Simulation summary

We ran ωB97X-D3(BJ) on the first-order saddle point on the gas-phase protolysis pathway from MoCl5 + H2O2 to Mo(OOH)Cl4 + HCl (S = 1/2 pathway) and found that its forming H–Cl bond length is 1.44 Å and its Mayer bond order of the incipient H···Cl bond is 0.65. We ran ωB97X-D3(BJ) on the reactant complex for HfCl4 + B(OH)(OSiH3)2 → Hf(OB(OSiH3)2)Cl3 + HCl in the gas phase (singlet; second reactant: a molecular model of boron's hydroxyl; surface modeled: silica) and found that its distance between the H and Cl atoms that become bonded in the reaction is 2.63 Å and its MBO of the H–Cl bond that forms in the reaction is 0.03. When the first-order saddle point on the gas-phase protolysis pathway from NbCl5 + HI to NbCl4I + HCl (singlet-state reaction) is calculated with ωB97X-D3(BJ), the forming H–Cl bond length is 1.64 Å and the Mayer bond order of the incipient H···Cl bond is 0.35. We ran ωB97X-D3(BJ) on the reactant complex of the gas-phase protolysis SiHCl3 + HN(CH3)2 → SiHCl2N(CH3)2 + HCl (singlet) and found that its distance between the H and Cl atoms that become bonded in the reaction is 2.73 Å and its MBO of the H–Cl bond that forms in the reaction is 0.00. We ran ωB97X-V on an intermediate of the gas-phase reaction WCl5 + Si(NH2)4 → W(NHSi(NH2)3)Cl4 + HCl (doublet, whose only reacting bonds are the old H-N and the new W-N; second reactant: a molecular model of an amino group; surface modeled: silicon nitride) and found that its distance between the H and Cl atoms that become bonded in the reaction is 2.22 Å and its MBO of the H–Cl bond that forms in the reaction is 0.16. When the transition state for HCl + Si(NH2)(OSiH3)3 → NH3 + SiCl(OSiH3)3 in the gas phase (singlet path; second reactant: a molecular model of an amino group on oxide; surface modeled: silicon oxynitride) is calculated with ωB97X-D3(BJ), the r(H–Cl) for the bond being broken is 2.16 Å, the breaking-bond H-Cl MBO is 0.13, the r(Si–N) for the bond being broken is 1.88 Å, the breaking-bond Si-N MBO is 0.83, the forming H–N bond length is 1.03 Å and the Mayer bond order of the incipient H···N bond is 0.89. We ran ωB97X-D3(BJ) on the transition state of the gas-phase reaction HfCpCl3 + SiH3OH → Hf(OSiH3)CpCl2 + HCl (singlet path; second reactant: a molecular model of a lone silanol, in its smallest model; surface modeled: silica) and found that its forming H–Cl bond length is 1.39 Å and its Mayer bond order of the incipient H···Cl bond is 0.74. When the reactant complex of the gas-phase protolysis AlCl3 + CH3CH(CH3)OH → Al(CH3CH(CH3)O)Cl2 + HCl (singlet) is calculated with ωB97X-D3(BJ), the distance between the H and Cl atoms that become bonded in the reaction is 2.96 Å and the MBO of the H–Cl bond that forms in the reaction is 0.00. When the reactant complex of the gas-phase reaction HfCl4 + HOSiH2OSiH2OH → Hf(OSiH2OSiH2OH)Cl3 + HCl (singlet; path: direct proton transfer from the second OH; second reactant: a molecular model of a pair of neighbouring silanols; surface modeled: silica) is calculated with ωB97X-D3(BJ), the distance between the H and Cl atoms that become bonded in the reaction is 2.56 Å, the MBO of the H–Cl bond that forms in the reaction is 0.03, the distance between the H and O atoms that become bonded in the reaction is 3.33 Å and the MBO of the H–O bond that forms in the reaction is 0.00. When the first-order saddle point on the gas-phase protolysis pathway from AlCl3 + HCOOH to Al(HCOO)Cl2 + HCl (singlet-state reaction) is calculated with ωB97X-D3(BJ), the forming H–Cl bond length is 1.29 Å and the Mayer bond order of the incipient H···Cl bond is 0.93. We ran ωB97X-D3(BJ) on the gas-phase reaction HCl + SiH3OSiOSiH3 → SiHCl(OSiH3)2 (second reactant: a molecular model of a twofold Si, which is a silylene; surface modeled: silica) and found that its d(H-Cl) for the reacting bond of reactant 1 is 1.28 Å and its first-reactant Mayer bond order for the H–Cl bond that undergoes reaction is 0.99. We ran ωB97X-D3(BJ) on the transition state of the gas-phase silylation MoCl4 + SiH4 → Mo(SiH3)Cl3 + HCl (triplet path) and found that its forming H–Cl bond length is 1.61 Å and its Mayer bond order of the incipient H···Cl bond is 0.38. We ran ωB97X-D3(BJ) on the reactant complex for HfCl4 + Si(OH)(CH3)(OSiH3)2 → Hf(OSi(CH3)(OSiH3)2)Cl3 + HCl in the gas phase (singlet; second reactant: a molecular model of a silanol beside a methyl; surface modeled: a low-k organosilicate) and found that its distance between the H and Cl atoms that become bonded in the reaction is 2.63 Å and its MBO of the H–Cl bond that forms in the reaction is 0.00. We ran ωB97X-D3(BJ) on the entrance-channel complex of the gas-phase HfCl4 + N2H4 → Hf(NH2NH)Cl3 + HCl protolysis (spin multiplicity 1) and found that its distance between the H and Cl atoms that become bonded in the reaction is 2.81 Å and its MBO of the H–Cl bond that forms in the reaction is 0.00. We ran ωB97X-D3(BJ) on the gas-phase reaction HCl + Si(OH)(OSiH3)3 → H2O + SiCl(OSiH3)3 (second reactant: a molecular model of a lone silanol; surface modeled: silica) and found that its d(H-Cl) for the reacting bond of reactant 1 is 1.28 Å, its first-reactant Mayer bond order for the H–Cl bond that undergoes reaction is 0.99, its length of the silicon–oxygen bond that reacts in the second reactant is 1.63 Å, its Mayer bond order of the reacting Si-O bond in the second reactant is 1.34 and its Hirshfeld charge of the reacting Si atom in the second reactant is 0.61 e. When the first-order saddle point on the gas-phase protolysis pathway from SiH2Cl2 + HI to SiH2ClI + HCl (singlet-state reaction) is calculated with ωB97X-D3(BJ), the forming H–Cl bond length is 1.35 Å and the Mayer bond order of the incipient H···Cl bond is 0.77. We ran ωB97X-D3(BJ) on the entrance-channel complex of the gas-phase MoCl4 + CH3OH → Mo(CH3O)Cl3 + HCl protolysis (in the S = 1 spin state) and found that its distance between the H and Cl atoms that become bonded in the reaction is 2.67 Å and its MBO of the H–Cl bond that forms in the reaction is 0.00. When the reactant complex of the gas-phase protolysis ZrCl4 + CH3OH → Zr(CH3O)Cl3 + HCl (singlet) is calculated with ωB97X-D3(BJ), the distance between the H and Cl atoms that become bonded in the reaction is 2.66 Å and the MBO of the H–Cl bond that forms in the reaction is 0.00. When the transition state for the protolysis reaction NbCl5 + (CH3)2NNH2 → Nb(CH3N(CH3)NH)Cl4 + HCl in the gas phase (singlet-state reaction) is calculated with ωB97X-D3(BJ), the forming H–Cl bond length is 1.49 Å and the Mayer bond order of the incipient H···Cl bond is 0.60. We ran ωB97X-D3(BJ) on the product complex of the gas-phase reaction HCl + Si(OH)3(Si(OH)3) → SiH(OH)3 + SiCl(OH)3 (singlet; second reactant: a molecular model of an oxygen vacancy, which is an Si-Si bond; surface modeled: silica) and found that its hydrogen–chlorine distance for the bond that the reaction cleaves is 5.11 Å, its hydrogen-chlorine bond order from Mayer analysis for the bond that the reaction breaks is 0.00, its length of the Si-Si bond cleaved in the reaction is 4.38 Å, its Mayer BO for the Si-Si bond that undergoes cleavage is 0.00, its distance between the H and Si atoms that become bonded in the reaction is 1.48 Å and its MBO of the H–Si bond that forms in the reaction is 0.96. When the first-order saddle point on the gas-phase protolysis pathway from TaCl5 + H2O2 to Ta(OOH)Cl4 + HCl (singlet-state reaction) is calculated with ωB97X-D3(BJ), the forming H–Cl bond length is 1.42 Å and the Mayer bond order of the incipient H···Cl bond is 0.68. When the gas-phase reaction HCl + Si(OH)3(Si(OH)3) → SiH(OH)3 + SiCl(OH)3 (second reactant: a molecular model of an oxygen vacancy, which is an Si-Si bond; surface modeled: silica) is calculated with ωB97X-D3(BJ), the d(H-Cl) for the reacting bond of reactant 1 is 1.28 Å, the first-reactant Mayer bond order for the H–Cl bond that undergoes reaction is 0.99, the second-reactant Si-Si bond length for the bond that reacts is 2.32 Å, the Mayer bond order of the reactive silicon–silicon bond in reactant 2 is 0.88 and the Hirshfeld charge of the reacting Si atom in the second reactant is 0.42 e. We ran ωB97X-D3(BJ) on the encounter complex of RhCl(CO)2 and (CH3)3CNH2 in the gas-phase protolysis yielding Rh((CH3)3CNH)(CO)2 and HCl (spin multiplicity 1) and found that its distance between the H and Cl atoms that become bonded in the reaction is 2.45 Å and its MBO of the H–Cl bond that forms in the reaction is 0.06. We ran ωB97X-D3(BJ) on the reactant complex of the gas-phase protolysis MoOCl4 + HN(CH3)2 → MoO(N(CH3)2)Cl3 + HCl (spin multiplicity 1) and found that its distance between the H and Cl atoms that become bonded in the reaction is 2.71 Å and its MBO of the H–Cl bond that forms in the reaction is 0.00. We ran ωB97X-D3(BJ) on the first-order saddle point on the gas-phase protolysis pathway from WO2Cl2 + CH3OH to WO2(CH3O)Cl + HCl (singlet-state reaction) and found that its forming H–Cl bond length is 1.45 Å and its Mayer bond order of the incipient H···Cl bond is 0.65. When an intermediate of the gas-phase protolysis PtCl2(CO)2 + CH3CH(CH3)OH → Pt(CH3CH(CH3)O)Cl(CO)2 + HCl (singlet spin state, no reacting bonds other than H–O (old) and Pt–O (new)) is calculated with ωB97X-D3(BJ), the distance between the H and Cl atoms that become bonded in the reaction is 1.99 Å and the MBO of the H–Cl bond that forms in the reaction is 0.21. When the encounter complex of WCl5 and (CH3)3CNH2 in the gas-phase protolysis yielding W((CH3)3CNH)Cl4 and HCl (doublet spin state) is calculated with ωB97X-D3(BJ), the distance between the H and Cl atoms that become bonded in the reaction is 2.67 Å and the MBO of the H–Cl bond that forms in the reaction is 0.00. When the reactant complex of the gas-phase protolysis MoCl4 + (CH3)3CNH2 → Mo((CH3)3CNH)Cl3 + HCl (triplet) is calculated with ωB97X-D3(BJ), the distance between the H and Cl atoms that become bonded in the reaction is 2.61 Å and the MBO of the H–Cl bond that forms in the reaction is 0.00. When the gas-phase reaction HCl + Si(OCH3)(OSiH3)3 → CH3OH + SiCl(OSiH3)3 (second reactant: a molecular model of a methoxy group; surface modeled: silica) is calculated with ωB97X-D3(BJ), the d(H-Cl) for the reacting bond of reactant 1 is 1.28 Å, the first-reactant Mayer bond order for the H–Cl bond that undergoes reaction is 0.99, the length of the silicon–oxygen bond that reacts in the second reactant is 1.62 Å, the Mayer bond order of the reacting Si-O bond in the second reactant is 1.24 and the Hirshfeld charge of the reacting Si atom in the second reactant is 0.6 e. We ran ωB97X-D3(BJ) on the transition state of the gas-phase protolysis Al(CH3)2Cl + HI → Al(CH3)2I + HCl (singlet path) and found that its forming H–Cl bond length is 1.64 Å and its Mayer bond order of the incipient H···Cl bond is 0.35. We ran ωB97X-V on the gas-phase silylation TS for MoCl4 + SiH2Cl2 → Mo(SiHCl2)Cl3 + HCl (via the spin-triplet route) and found that its forming H–Cl bond length is 1.62 Å and its Mayer bond order of the incipient H···Cl bond is 0.36.